Computed values

Formula, Case, Theory, Remark, Quadrupole coupling C_Q of ¹⁷O [MHz], Field-gradient asymmetry η
amorphous In-Ga-Zn oxide (In:Ga:Zn = 4:2:3), "O atom (of a hydroxyl; neighbours In at 2.08 Å (which has 5 O), In at 2.10 Å (6 O); H at 1.013 Å; 1.01 Å from the defect) at interstitial H (charge -1; as a hydroxyl; nearest metals In at 2.6 Å, In at 2.7 Å, In at 2.8 Å, In at 2.8 Å and Zn at 3.1 Å)", HSE06 on r²SCAN geometries, "such values missed their lab check; a learned potential made the glass; it may ionize in a larger cell; metals trap two of the electrons, and in HSE06 such forms are almost never as stable as charge +1; includes a lasting rearrangement of the glass", 5.98, 0.37